{"formula": "P replacing one Si atom near the interface of the Al2O3/Si(001) stack after H addition", "case": "3.2 Å into the Si from interface 1, the upper (001) face of Si against Al2O3", "xc": "DFT-HSE06", "remark": "one site in one model; includes a wider rearrangement of the stack; the passivant doesn't stay bonded at the defect; not checked against measurements", "reaction energy ΔE for passivation with a reservoir of H2 molecules (Fermi level in the middle of the silicon band gap, negative when exothermic) [eV]": 0.74}
{"formula": "nitrogen substituting for oxygen together with added hydrogen near the amorphous Al2O3/amorphous InGa3Zn2O8 interface", "case": "6.3 Å into the amorphous InGa3Zn2O8 from interface 1", "xc": "HISS", "remark": "one site in one model; includes a wider rearrangement of the stack; an unsure charge correction; the passivant doesn't stay bonded at the defect; not checked against measurements", "passivation reaction energy referenced to H2 molecules, with the Fermi level at mid-gap of amorphous InGa3Zn2O8 (negative = exothermic) [eV]": -2.24}